Computed values

1. α-SiO2(0001) (quartz, bare siloxane termination + 3.5 adsorbed HF per nm²), A = 1.44 nm² per surface cell: HSE06//r2SCAN+rVV10 (remark: a rebuilt layer, which a real surface needn't reach) highest occupied level of the slab's upper half (relative to vacuum) -9.30 eV, lowest unoccupied level of the slab's upper half (relative to vacuum) -1.68 eV
2. IGZO (P2/m, No. 10), pair made of an aluminum atom occupying a gallium lattice site and a vacancy on the indium sublattice, row-type Ga/Zn order, net charge -3, at the In position surrounded by 6 O between 2.15 and 2.21 Å away: r2SCAN meta-GGA Bader charge of O (one atom 3.1 Å from the defect's centre) -1.44 e, Bader charge of O (one atom 3.2 Å from the defect's centre) -1.26 e, Bader charge of O (one atom 3.3 Å from the defect's centre) -1.29 e, Bader charge of In (one atom 3.7 Å from the defect's centre) 1.93 e, Bader charge of O (one atom 3.8 Å from the defect's centre) -1.37 e, Bader charge of O (one atom 4.2 Å from the defect's centre) -1.29 e
3. clean W(110), reaction HfCp(NMe2)3 → C11H22HfN3* + H* (by C-H scission; HfCp(NMe2)3 = (cyclopentadienyl)tris(dimethylamido)hafnium) at a full inhibitor layer of trimethylamine (bound by NMe3 → C3H8N* + ½ H2; 3.4 per nm²), supercell area 1.48 nm², p_gas = 10 Pa: transition-state theory on optB88-vdW//r2SCAN+rVV10 (remark: not checked against measurements; a product has no bond to the surface, and might desorb; assumes that the H is carried off; the inhibitors move aside, over an unknown barrier; with estimated vibrations) log10 of the net rate per site in s⁻¹, ignoring competing reactions (150 °C) -15.7, log10 of the net rate per site in s⁻¹, ignoring competing reactions (250 °C) -14.0, log10 of the net rate per site in s⁻¹, ignoring competing reactions (350 °C) -12.9
4. molybdenum (Im-3m, No. 229), step running along the [1-11] direction on the (110) facet, unreconstructed, monatomic step, from vicinal (5 4 -1), terrace width 11.5 Å: LDA on rescaled PBEsol geometries (remark: such dipoles came out smaller than the few measured ones) step dipole moment per period (positive if it lowers the work function) 0.151 D
5. sinoite (disilicon dinitride oxide), chlorine interstitial defect, ground-state configuration along the migration path: DD-r2SCAN (remark: not checked against measurements) lowest principal value of the elastic dipole (positive if it expands the crystal) (charge -1, Fermi level at the valence band top) 12.4 eV, middle principal value of the elastic dipole (positive if it expands the crystal) (charge -1, Fermi level at the valence band top) 15.6 eV, highest principal value of the elastic dipole (positive if it expands the crystal) (charge -1, Fermi level at the valence band top) 16.2 eV
6. an isolated pair of neutral Mg and Y atoms, lowest electronic state found, relative to the separate atoms: scalar-relativistic PBE0 (remark: not checked against measurements) interaction energy (0.5 Å apart) 973.3 eV, interaction energy (0.6 Å apart) 550.1 eV, interaction energy (0.7 Å apart) 325.9 eV, interaction energy (0.8 Å apart) 207.1 eV, interaction energy (0.9 Å apart) 139.8 eV, interaction energy (1 Å apart) 97.77 eV
7. dissociation step AlH2(N(CH3)3)(ad) → AlH2(ad) + N(CH3)3(ad) on the Ru(0001) slab: non-spin-polarized r2SCAN+rVV10//rev-vdW-DF2 (remark: the same calculation in rev-vdW-DF2 missed its lab check; these minima needn't be the lowest) forward barrier from the local minimum just before the transition state 1.551 eV, reverse barrier from the local minimum just after the transition state 0.592 eV
8. (2×1)-reconstructed Si(100) carrying one F on every dimer atom, etch step F2(g) → F (on a further Ge and a further Si) + F (on a further Si), with the surface's Ge-Si parted (the first reaction of F2 near the Si-Ge back bond of (*Ge)SiF3; once the site has reacted with 2 F2; Ge in place of three of the site's Si neighbours), A = 1.18 nm² per surface cell: HSE06-D3(BJ)//r2SCAN+rVV10 (remark: r2SCAN+rVV10 missed its lab check on barriers; a lower path may exist; another bond may react more easily; the saddle may be that of another motion) activation barrier (from the adsorbed state) 0.19 eV, transition-state energy (relative to the separated reactants) 0.14 eV, reverse barrier 5.76 eV, overall barrier (largest rise from any state to a later one) 0.19 eV
9. Ge-substituted Pca2₁ Hf0.5Zr0.5O2, 3.12% of cation sites, relaxed lattice parameters and positions (zero stress), one Zr16Hf15GeO64 SQS, no configurational averaging: GGA-PBEsol (remark: not checked against measurements) Hill bulk modulus 206 GPa, Hill shear modulus 103 GPa
10. wurtzite AlN with Sr on 12.5% of the cation sites and Ti on 12.5% of the cation sites, stress-free, one quasi-random Al36Sr6Ti6N48 cell: DFT-LDA (remark: the same calculation in r2SCAN+rVV10 missed its lab check) optical permittivity perpendicular to c 5.59, optical permittivity along c 5.85
11. gas-phase DEA reaction SnH2I + e⁻ → SnHI + H⁻: r2SCAN-D4//ωB97X-D3(BJ) (remark: not checked against measurements) thermochemical threshold energy at 0 K 1.03 eV
12. gaseous IrBr(CO)3, name: bromotricarbonyliridium: B2GP-PLYP-D3(BJ)//ωB97X-D3(BJ) (remark: not checked against measurements) vertical ionization energy 9.26 eV, adiabatic ionization energy 9.14 eV, vertical electron affinity 1.30 eV, adiabatic electron affinity 1.66 eV, anion vertical detachment energy 2.03 eV